First-principles data

Compound; Symmetry; System; Method; Average DOS within approximately ±0.4 eV of the Fermi level [states/eV per atom]
orthorhombic Mo1 Si1 Ti1; Pnma; -; MS-B86bl; 0.488
TaAl7; Fm-3m; neutral Al-on-Ta antisite, 64-atom cell; optB88-vdW; 0.547
tetragonal S5 Sn4; I4/m; -; MS-B86bl; 0.385
Cu3AsS4; I-42m; Li substituting for As, 1 in 4; hybrid DFT (HSE06); 0.355
tetragonal Mo5 Nb1 W2; I4/mmm; neutral Nb vacancy, 32 atoms per supercell; DFT (PBEsol); 0.606
triclinic C8 Hf2 Mo3 Ta3; P1; -; HSEsol; 0.215
NbSnS2Se2; P-3m1; -; HSE06+D3(BJ); 0.252
Ti3Ta3C4Si2; P-3m1; neutral Ti-on-Ta antisite (3-fold site), 48-atom cell; r²SCAN+rVV10; 0.315